* SnMoS$_{4}$ (space group Pmma), under biaxial strain of +1.6% in the (010) plane: rev-vdW-DF2 D(E) averaged from about 0.4 eV below to about 0.4 eV above E$_{F}$ 0.369 states/eV per atom, energy difference ΔE with respect to the unstrained lattice 3.642 meV per atom, mean in-plane stress σ$_{∥}$ (positive = tensile) 1.880 GPa
* NaMg$_{4}$PAs$_{2}$ (space group P4/mmm): MACE-MPA-0 (machine-learned potential) frequency of the lowest Γ-point optical mode (negative values denote imaginary frequencies) -36.78 1/cm
* TiNb$_{3}$C$_{2}$P$_{2}$ (space group P3m1): DFT-r2SCAN V/N 13.4 Å³/atom
* InB$_{2}$NSb$_{2}$ (space group P3m1): DFT-PBEsol elastic stiffness constant C$_{33}$ 216.4 GPa, elastic stiffness constant C$_{44}$ 44.72 GPa, isotropic Poisson ratio (VRH) 0.250, aggregate compressional wave velocity V$_{P}$ 5.298 km s⁻¹, polycrystalline transverse sound velocity 3.059 km s⁻¹, Debye temperature (elastic) 390.3 K
* In$_{2}$GaAs$_{3}$ (space group C2/m), under biaxial strain of -2% in the (001) plane: SevenNet-0 (machine-learned potential) (remark: doubtful: this method may have relaxed the cell to another structure than the given one) V/N 23.0 Å³/atom
* Ba$_{3}$HfGeO$_{7}$ (space group I4mm): vdW-DF-cx directionally averaged hole effective mass (harmonic mean) 5.351 m_0
* GeSb2S4 (space group R-3m): PET-MAD-S 1.6 (machine-learned potential) (remark: doubtful: it includes the strain energy of another functional's geometry) formation enthalpy -0.06 eV/atom
* Hf4ZrRh (space group P4/mmm), +1% uniaxial strain along [001]: r2SCAN-L reflectance at 589 nm 52.59 %, n(589 nm) 3.213, 589 nm extinction coefficient 3.059, n(193 nm) 1.285, 193 nm extinction coefficient 2.230
* ScZr$_{2}$In$_{3}$ (space group Cmmm), under biaxial strain of -1.2% in the (010) plane: DFT-r2SCAN unit-cell parameter a 4.410 Å, length of lattice vector b 13.57 Å, cell length c 4.357 Å, mass density 7.284 g/cm³, mean distance to the closest neighbouring atom 3.100 Å, shortest Sc–neighbor distance in the first coordination shell 3.100 Å
* Pd$_{6}$BiAs (space group R$\bar{3}$m), ε_[0001] = -0.75%, uniaxial: DFT-r2SCAN average strain perpendicular to the loading direction 0.229 %
* MnCoF6 (space group R-3): DFT-PBEsol (remark: not the ground state) G$_{VRH}$ 34.82 GPa, Hill-averaged Young's modulus 75.04 GPa, elastic stiffness constant C$_{11}$ 66.45 GPa, elastic stiffness constant C$_{12}$ -15.97 GPa, elastic stiffness constant C$_{13}$ 26.67 GPa, elastic stiffness constant C$_{33}$ 98.44 GPa
* InPbTe$_{2}$ (space group P4/mmm): mBEEF D(E) averaged from about 0.2 eV below to about 0.2 eV above E$_{F}$ 0.384 states/eV per atom
* Mg$_{2}$AlVO$_{6}$ (space group R3): WC formation enthalpy -2.80 eV/atom
* VNO$_{2}$Cl$_{6}$ (space group Cmmm): DFT (LDA) (remark: doubtful: it includes the strain energy of another functional's geometry) formation enthalpy -0.79 eV/atom
* AgMnAuAsTe$_{4}$ (space group I$\bar{4}$): DFT-PBEsol net magnetic moment μ 0.50 μB per atom
* BeMgO$_{2}$ (space group I$\bar{4}$2d): BEEF-vdW elastic stiffness constant C$_{33}$ 161.4 GPa, elastic stiffness constant C$_{44}$ 124.9 GPa, isotropic Poisson ratio (VRH) 0.289, aggregate compressional wave velocity V$_{P}$ 9.282 km s⁻¹, polycrystalline transverse sound velocity 5.055 km s⁻¹, Debye temperature (elastic) 796.7 K
* SnSi$_{6}$C$_{2}$Ge$_{5}$ (space group R3m): DFT-r2SCAN D(E) averaged from about 0.4 eV below to about 0.4 eV above E$_{F}$ 0.056 states/eV per atom
* Ru$_{2}$Pt$_{7}$ (space group P$\bar{3}$1m): SevenNet-0 (machine-learned potential) frequency of the lowest Γ-point optical mode (negative values denote imaginary frequencies) -100.2 1/cm
* NbSe$_{2}$Cl$_{2}$, sheet: DFT (LDA) ionization potential 5.48 eV
* SrCaAs$_{4}$ (space group C2/m): DFT-HSE06 bulk modulus B$_{0}$ 49 GPa
* Mg$_{3}$Y$_{4}$Fe$_{2}$ (space group P2/m): DFT-r2SCAN bulk modulus B$_{0}$ 45 GPa
* HfTaNb$_{2}$Ni$_{4}$Si$_{8}$ (space group I4mm), ferromagnetic order: OFR2 net magnetic moment μ 0.11 μB per atom
* Ti3Co2PdSi3 (space group Cm): DFT-PBEsol formation enthalpy -0.46 eV/atom
* SrPd$_{3}$B (space group Imma), cell parameters taken from SrNi$_{3}$B: GAM calculated band gap 0.00 eV